Simulation summary

Within DFT-r2SCAN, copper on the ruthenium site in RuSi [Pm3̄m, no. 221] (remark: not checked against measurements) is found to have a heat of solution of copper (references: bulk Cu and bulk Ru) of 2.66 eV.
Ru interstitial in a-WO₃ (q = +2, midgap Fermi level, mean over the most stable site in each supercell) was studied in r²SCAN+rVV10 on r²SCAN geometries (remark: not checked against measurements; a learned potential made the glass; the glass settled further in some cells), where its solution energy referenced to bulk Ru equals -0.75 eV and its dissolution energy with respect to a free Ru atom equals -7.42 eV.
Within HSE06 on r²SCAN geometries, an extra Ge atom in amorphous ZrO2 (charge +3, Fermi level at mid-gap, mean over cells' lowest sites) (remark: not checked against measurements; a learned potential made the glass; charge or spin leaves the guest in some cells) is found to have a dissolution energy with respect to a free Ge atom of -3.58 eV.
One Kr atom in amorphous Sc2O3 (at one cell's lowest site, centred 0.8 Å from the nearest atom of the undisturbed glass, closest contact Kr to O 2.69 Å) was studied in PBE0-D3(BJ) on r²SCAN+rVV10 geometries (remark: not checked against measurements; a learned potential made the glass; bonds of the glass change), where its insertion energy (from the gas phase, negative when bound) equals 2.77 eV.
F at a vacancy trap on the Ni sublattice of NiSi₂ [Fm3̄m, no. 225] (F coordinated to 2 Si, one Si atom shifted from its own site onto the Ni sublattice, vacancy formation energy included, F referenced to F₂ gas and removed Ni to elemental Ni) was studied in PBEsol on rescaled r²SCAN geometries (remark: not checked against measurements), where its dissolution energy neglecting zero-point vibrations equals 1.47 eV and its solution energy including r2SCAN zero-point energy equals 1.50 eV.
O at a vacancy trap on the Zr sublattice of ZrSi₂ [Cmcm, no. 63] (O coordinated by 2 Si, vacancy formation energy included, O referenced to O₂ gas and removed Zr to elemental Zr) was studied in r²SCAN+rVV10 on rescaled r²SCAN geometries (remark: not checked against measurements), where its dissolution energy neglecting zero-point vibrations equals 1.52 eV and its solution energy including r2SCAN zero-point energy equals 1.55 eV.
Within RPBE on r²SCAN geometries, gold on the vanadium site in V₂N [P3̄1m, no. 162] (remark: not checked against measurements) is found to have a heat of solution of gold (references: bulk Au and bulk V) of 4.20 eV.
Within PBEsol on rescaled r²SCAN geometries, Br at a vacancy trap on the Pt sublattice of PtAl₂ [Fm3̄m, no. 225] (Br coordinated by 8 Al, vacancy formation energy included, Br referenced to Br₂ gas and removed Pt to elemental Pt) (remark: not checked against measurements) is found to have a dissolution energy neglecting zero-point vibrations of 2.25 eV and a solution energy including r2SCAN zero-point energy of 2.26 eV.
Within DFT-r2SCAN, F at a vacancy trap on the Si sublattice of WSi₂ [I4/mmm, no. 139] (F with 1 W and 4 Si neighbors, incl. vacancy formation, μ_F from HF with H₂ released, μ_Si from pure Si) (remark: not checked against measurements; vacancy energies converge slowly with the cell's size in this crystal) is found to have a dissolution energy neglecting zero-point vibrations of 3.32 eV and a heat of solution with zero-point correction of 3.25 eV.
Au on B's site in ZrB2 [P6/mmm] was studied in RPBE on r²SCAN geometries (remark: not checked against measurements; may not be converged with the cell's size), where its heat of solution of gold (references: bulk Au and bulk B) equals 4.79 eV.
Cl at a vacancy trap on the Hf sublattice of HfN [Fm3̄m, no. 225] (Cl with 6 N and 4 Hf neighbors, incl. vacancy formation, μ_Cl from HCl with H₂ released, μ_Hf from pure Hf) was studied in r²SCAN+rVV10 on rescaled r²SCAN geometries (remark: not checked against measurements), where its dissolution energy neglecting zero-point vibrations equals 5.74 eV and its solution energy including r2SCAN zero-point energy equals 5.75 eV.
Cadmium on the tantalum site in TaC [Fm3̄m, no. 225] (element-rich limits at μi = μi(pure element) or where a vacancy formation energy reaches zero, other compounds neglected) was studied in RPBE on r²SCAN geometries (remark: not checked against measurements), where its defect formation energy of dissolved Cd, Ta-rich chemical potentials, bulk Cd reference equals 4.36 eV and its defect formation energy of dissolved Cd, C-rich chemical potentials, bulk Cd reference equals 3.95 eV.
Within PBEsol on r²SCAN geometries, V interstitial in a-Si₃N₄ (q = +3, midgap Fermi level, mean over the most stable site in each supercell) (remark: not checked against measurements; a learned potential made the glass; the guest binds to a flaw of the glass in some cells) is found to have a solution energy referenced to bulk V of 2.33 eV and a dissolution energy with respect to a free V atom of -3.64 eV.
Within optB86b-vdW on r²SCAN geometries, cadmium on the carbon site in MoC [P6̄m2, no. 187] (remark: not checked against measurements) is found to have a heat of solution of cadmium (references: bulk Cd, diamond-phase carbon) of 9.41 eV.
Zinc on the titanium site in TiB₂ [P6/mmm, no. 191] (element-rich limits at μi = μi(pure element) or where a vacancy formation energy reaches zero, other compounds neglected) was studied in optB86b-vdW on r²SCAN geometries (remark: not checked against measurements; may not be converged with the cell's size), where its defect formation energy of dissolved Zn, Ti-rich chemical potentials, bulk Zn reference equals 4.99 eV and its defect formation energy of dissolved Zn, B-rich chemical potentials, bulk Zn reference equals 1.70 eV.
Within optB86b-vdW on r²SCAN geometries, gallium on the carbon site in NbC [Fm3̄m, no. 225] (remark: not checked against measurements) is found to have a heat of solution of gallium (references: bulk Ga, diamond-phase carbon) of 3.58 eV.